Compound; Space group; System; Theory; Result; experiment
GeSn4C; Cm; at 3 GPa; hybrid DFT (HSE06); volume 24 Å³ per atom; -
Cs2TiF4Cl2; C2/m; P = 3 GPa; BEEF-vdW; lowest optical phonon at the zone centre (negative if imaginary) 46.56 cm⁻¹; -
wurtzite zinc monoselenide; -; ε_biax = -3% in the (10-10) plane; PBEsol+D3(BJ); static permittivity 9; unstrained ZnSe (phase not stated): static permittivity 9.12 (298 K, at 10 kHz)
Y3Rh2Ag; P4/mmm; -; rev-vdW-DF2; volume 21 Å³ per atom; -
Ge3S2Te; P-3m1; -; DFT (r2SCAN); energy of formation -0.1 eV per atom; -
ordered Hf0.75Zr0.25N; Pmmm; -; BLYP; volume 12 Å³ per atom; -
ordered AlP0.25As0.75; Pm; -; DFT (LDA); energy of formation -0.5 eV per atom; -
Sc2SeTe; R-3m; -; DFT (PBEsol); energy of formation -1.4 eV per atom; -
NaAuP2; Cm; -; DFT (PBEsol); bulk modulus 35 GPa; -
BaSrZnAl; R3m; -; PET-OMat-S (machine-learned potential); bulk modulus 21 GPa; -
YLu3Ni4Sb4; P-43m; -; PET-OMat-S (machine-learned potential); "mean lattice thermal conductivity at 300 K 6.000 W/(m K); mean lattice thermal conductivity at 300 K with a single isotope of each element 6.060 W/(m K)"; -
Ca4SeTe3; R3m; -; PET-OMat-S (machine-learned potential); volume 42 Å³ per atom; -
Pt3Zn; I4/mmm; same cell size and shape as Ir3Zn; DFT (PBEsol); "resistivity from phonons at 300 K (in the basal plane) 24.21 μΩ cm; resistivity from phonons at 300 K (along c) 29.53 μΩ cm; electron-phonon coupling constant λ 0.471; electrons' mean free path at 300 K 4.306 nm"; -
Pt2TeS3; P-3m1; -; rVV10; computed band gap 0.0 eV; -
Ga3Al3N2As4; P3m1; -; MACE-MPA-0 (machine-learned potential); "shear modulus (Hill average) 21.64 GPa; Young's modulus (Hill average) 59.34 GPa; elastic constant C11 91.32 GPa; elastic constant C12 67.14 GPa; elastic constant C13 54.60 GPa; elastic constant C33 169.8 GPa"; -
ordered Cd0.25Zn0.75Se0.5S0.25Te0.25; Cm; -; DFT (PBEsol); computed smallest direct gap 0.796 eV; -